Task: estimate the r2SCAN meta-GGA result for GaCuNiSc [#216].
Answer: modulus of elasticity in shear 40.4 GPa, tensile modulus 110 GPa, Poisson coefficient 0.36, theoretical density 7.06 g/cm³, hydrostatic bulk modulus 131 GPa and universal elastic anisotropy (AU) 0.32

Task: estimate the r2SCAN meta-GGA result for IrSr2Ge [#38].
Answer: modulus of elasticity in shear 21.6 GPa, tensile modulus 56.3 GPa, Poisson coefficient 0.30, theoretical density 6.50 g/cm³, hydrostatic bulk modulus 47.0 GPa and universal elastic anisotropy (AU) 0.26

Q: What does r2SCAN meta-GGA give for InMnNb6 [#200]?
A: The modulus of elasticity in shear is 84.8 GPa, the tensile modulus is 216 GPa, the Poisson coefficient is 0.27, the theoretical density is 8.40 g/cm³, the hydrostatic bulk modulus is 158 GPa and the universal elastic anisotropy (AU) is 0.22.

Q: What does r2SCAN meta-GGA give for GaIn6Mg2 [#12]?
A: The modulus of elasticity in shear is 7.4 GPa, the tensile modulus is 21.0 GPa, the Poisson coefficient is 0.42, the theoretical density is 6.30 g/cm³, the hydrostatic bulk modulus is 45.7 GPa and the universal elastic anisotropy (AU) is 1.1.

Task: estimate the r2SCAN meta-GGA result for ReNa3O5 [#152].
Answer: modulus of elasticity in shear 23.6 GPa, tensile modulus 61.3 GPa, Poisson coefficient 0.30, theoretical density 4.71 g/cm³, hydrostatic bulk modulus 50.2 GPa and universal elastic anisotropy (AU) 0.15

Task: estimate the r2SCAN meta-GGA result for Sc2RuGa8 [P4/mmm].
Answer: modulus of elasticity in shear 51.8 GPa, tensile modulus 131 GPa, Poisson coefficient 0.27, theoretical density 6.70 g/cm³, hydrostatic bulk modulus 94.4 GPa and universal elastic anisotropy (AU) 0.19

In the lab, Ca2RhH5 (fluorite-type metal lattice, Fm-3m) shows a density of 3.4 g/cm³.
Q: What does r2SCAN meta-GGA give for Ca2RhH5 [I4mm]?
A: The modulus of elasticity in shear is 39.1 GPa, the tensile modulus is 94.1 GPa, the Poisson coefficient is 0.20, the theoretical density is 3.35 g/cm³, the hydrostatic bulk modulus is 53.1 GPa and the universal elastic anisotropy (AU) is 0.14.

Task: estimate the r²SCAN+rVV10 result for La4N2S3 [#12].
Answer: modulus of elasticity in shear 31.3 GPa, tensile modulus 80.2 GPa, Poisson coefficient 0.28, theoretical density 5.04 g/cm³, hydrostatic bulk modulus 51.8 GPa and universal elastic anisotropy (AU) 2.0

Task: estimate the r2SCAN meta-GGA result for Zr4CN3 [#221].
Answer: modulus of elasticity in shear 171 GPa, tensile modulus 420 GPa, Poisson coefficient 0.23, theoretical density 7.07 g/cm³, hydrostatic bulk modulus 256 GPa and universal elastic anisotropy (AU) 0.15

Q: What does r²SCAN+rVV10 give for FeS2C2N2 [#12]?
A: The modulus of elasticity in shear is 13.3 GPa, the tensile modulus is 34.2 GPa, the Poisson coefficient is 0.28, the theoretical density is 2.49 g/cm³, the hydrostatic bulk modulus is 21.5 GPa and the universal elastic anisotropy (AU) is 5.0.

Task: estimate the r2SCAN meta-GGA result for Nd3WO6(BO3) [P63].
Answer: modulus of elasticity in shear 60.2 GPa, tensile modulus 157 GPa, Poisson coefficient 0.30, theoretical density 7.05 g/cm³, hydrostatic bulk modulus 134 GPa and universal elastic anisotropy (AU) 0.02

Q: What does r2SCAN meta-GGA give for NaAg3S2 [Fd-3m]?
A: The modulus of elasticity in shear is 12.4 GPa, the tensile modulus is 33.3 GPa, the Poisson coefficient is 0.34, the theoretical density is 5.71 g/cm³, the hydrostatic bulk modulus is 34.8 GPa and the universal elastic anisotropy (AU) is 0.03.

Task: estimate the r²SCAN+U result for SrTi4O8 [C2/m].
Answer: modulus of elasticity in shear 53.1 GPa, tensile modulus 133 GPa, Poisson coefficient 0.25, theoretical density 3.64 g/cm³, hydrostatic bulk modulus 81.0 GPa and universal elastic anisotropy (AU) 2.8

Task: estimate the r²SCAN+rVV10 result for PrRbS2 [#166].
Answer: modulus of elasticity in shear 26.6 GPa, tensile modulus 66.5 GPa, Poisson coefficient 0.25, theoretical density 4.08 g/cm³, hydrostatic bulk modulus 43.8 GPa and universal elastic anisotropy (AU) 0.60

Task: estimate the r2SCAN meta-GGA result for V2Cr3Si3 [Ibam].
Answer: modulus of elasticity in shear 115 GPa, tensile modulus 262 GPa, Poisson coefficient 0.14, theoretical density 5.59 g/cm³, hydrostatic bulk modulus 121 GPa and universal elastic anisotropy (AU) 0.12

Q: What does r2SCAN meta-GGA give for U2Cs2O7 [#12]?
A: The modulus of elasticity in shear is 21.4 GPa, the tensile modulus is 56.6 GPa, the Poisson coefficient is 0.33, the theoretical density is 6.48 g/cm³, the hydrostatic bulk modulus is 43.2 GPa and the universal elastic anisotropy (AU) is 2.0.